DFT results

Calculations on Zr replacing Ni in L12 Ni3Sn [Pm-3m, #221] (1-in-24 replacement) with HSE06 hybrid DFT yield a substitution energy of -0.07 eV.
With HSE06 hybrid DFT, we obtain for the fluorite-type RaF2(110) surface (9.0 Å slab) an electron affinity of 0.71 eV.
With rVV10, we obtain for a sheet of PVS4 [C2/m, #12] (layer count 1) a mean distance to the nearest neighbour of 2.137 Å, a height between the outermost atoms of 3.779 Å, a lattice constant a of 6.824 Å and a lattice constant b of 11.33 Å.
With DFT (PBEsol), we obtain for CrIr2Rh [Amm2, #38] a density of states within about 0.4 eV of the Fermi level of 0.904 states/eV per atom, a spin polarisation near the Fermi level of 11.70 % and a largest spin moment on one atom of 0.486 μB.
With PET-OMat-S (machine-learned potential), we obtain for the 1T-PdSe2(11-20) surface (5.6 Å slab) a surface energy of 0.57 J/m2.
Calculations on S substituting for Se in Cu2SiSe4 [I-42m] (1 in 20) with EV93 yield a density of states within about 0.4 eV of the Fermi level of 0.719 states/eV per atom.
With r2SCAN meta-GGA, we obtain for the Mn3Al2B2(100) surface [Cmmm, #65] (5.7 Å slab) a net moment of 1.22 μB/atom.
With PBEsol+DMFT, we obtain for FePt2 [I4/mmm, #139] a largest lasting moment of a d shell in the paramagnet of 2.596 μB and a largest instantaneous moment of a d shell of 2.825 μB.
Calculations on Ge replacing Si (9-fold site) in LaPd6Si4 [P-6m2, #187] (1-in-12 replacement) with DFT (PBEsol) yield a density of states within about 0.4 eV of the Fermi level of 0.442 states/eV per atom.
Calculations on a (010) film of Hf2CuGe (~8 Å thick, indexed on the ordered crystal's axes) with r2SCAN meta-GGA yield a work function of 3.71 eV.
With r2SCAN meta-GGA, we obtain for CoCu2Al4 [R-3m, #166] a density of states within about 0.2 eV of the Fermi level of 0.407 states/eV per atom, a spin polarisation near the Fermi level of -25.97 % and a largest spin moment on one atom of 1.095 μB.
Calculations on a neutral Cl vacancy in Li3ClI2 [Imm2] (30-atom cell) with evGW0@r2SCAN yield a calculated widest gap near the Fermi level of 2.901 eV and a calculated gap between filled and empty levels of 2.687 eV.
With MACE-MPA-0 (machine-learned potential), we obtain for ordered ScP0.5As0.5 [R-3m, #166] a volume of 19.7 Å³/atom.
Calculations on the neutral O vacancy (next to 2 H) in H2NiSeO5 [C2/c, #15] (simulation box of 36 atoms) with PBEsol+DMFT yield a largest lasting moment of a d shell in the paramagnet of 1.870 μB and a largest instantaneous moment of a d shell of 1.907 μB.
With MS0, we obtain for WMo2Se3Te3 [Cm, #8] (remark: doubtful: it includes the strain energy of another functional's geometry) an energy of formation of -0.38 eV/atom.
Calculations on Cd replacing Zn in Mn4ZnN3 [P63/mmc, #194] (Cd doping level: 16.7%) with PBEsol+DMFT yield a largest lasting moment of a d shell in the paramagnet of 4.292 μB and a largest instantaneous moment of a d shell of 4.385 μB.
With AM05, we obtain for the YHfCu4(101) surface [P4/mmm, #123] (9.3 Å slab) a density of states within about 0.2 eV of the Fermi level of 0.767 states/eV per atom.
With MACE-MPA-0 (machine-learned potential), we obtain for BaSrCuSi2O7 [P21, #4] a bulk modulus of 81 GPa.
Calculations on a neutral native Ta interstitial in TaW3S3Se5 [Cm, #8] (simulation box of 24 atoms) with r2SCAN+rVV10 (remark: doubtful: the cells may differ in a second way, such as a distortion that only some of them made, so their differences needn't come from the stated change) yield a largest shift of a host atom of 0.884 Å.
With DFT-LDA, we obtain for the neutral Mg vacancy in MgCd3STe3 [R3m, #160] (relative to the pure elements, supercell of 32 atoms) (remark: doubtful: it includes the strain energy of another functional's geometry) a defect formation energy of 3.74 eV.
Calculations on the Ba2Hf3O8(110) surface [C2/m, #12] (17.1 Å slab) with r2SCAN meta-GGA yield an ionization energy of 5.11 eV.
Calculations on P replacing Te (site 3 of 6) in MgHg2Te3 [P3m1, #156] (1-in-18 replacement) with DFT (PBEsol) yield a substitution energy of 1.13 eV.
With DFT (PBEsol), we obtain for Hf replacing vanadium in MgCu2V2O8 [C2/m, #12] (1-in-4 replacement) (remark: not the ground state) a lattice constant a of 10.15 Å, a lattice constant b of 5.718 Å, a lattice constant c of 6.310 Å, a mean distance from the doped site to its 4 nearest neighbours of 2.013 Å and a change in volume per atom of 2.629 %.
With r2SCAN meta-GGA, we obtain for scheelite EuVO4 a net moment of 1.00 μB/atom.
With r2SCAN meta-GGA, we obtain for the neutral Se vacancy in KTl2TaSe4 [I-42m, #121] (simulation box of 32 atoms) a mean outward shift of the defect site's first shell of neighbours of 0.279 Å and a largest shift of a host atom of 0.509 Å.
Calculations on La2Pd2Sn [P4/mbm, #127] with r2SCAN meta-GGA yield a volume of 24.8 Å³/atom.
Calculations on PtRh5Al6 [Cmmm, #65] with HSE06 hybrid DFT (remark: doubtful: it includes the strain energy of another functional's geometry) yield an energy of formation of -1.30 eV/atom.
Calculations on Ni replacing Ga in rock-salt GaTe (1-in-16 replacement) with DFT (PBEsol) yield a density of states within about 0.4 eV of the Fermi level of 0.399 states/eV per atom.
With DFT (PBEsol), we obtain for Au substituting for Co (13-fold site) in ScTi2Co3 [P4/mmm] (1 in 12) a substitution energy of 0.15 eV.
Calculations on ordered VSe1.75S0.25 [P3m1, #156] with rVV10 yield a density of states within about 0.4 eV of the Fermi level of 0.622 states/eV per atom, a spin polarisation near the Fermi level of 33.46 %, a largest spin moment on one atom of 1.064 μB and an energy of mixing from VSe2 and VS2 in the P-3m1 structure of -5.793 meV/atom.
With r2SCAN+D3(BJ)-ATM, we obtain for the Ti2Rh(001) surface [Cmcm, #63] (8.7 Å slab) a work function of 4.39 eV.
With DFT (PBEsol), we obtain for a sheet of PdV2Te6 a work function of 4.79 eV.